Computed values

compound, system, functional, remark, new Si–F bond length in the product [angstrom]
amorphous SiO2 with 4.1 OH per nm², "etch step (*O)3Si(OH) + HF(g) + NH3(g) → (*O)3SiF + H2O(g) + NH3(g) (HF replacing OH, with NH3 as the proton's relay), at a site where one Si atom starts bonded to O at 1.60, O at 1.63, O at 1.64, O at 1.64 Å, 1.45 nm² cell", r2SCAN+rVV10, "one patch of a glass that a learned potential made; one site of one small amorphous model; the surface is metastable, as it has a lower form", 1.59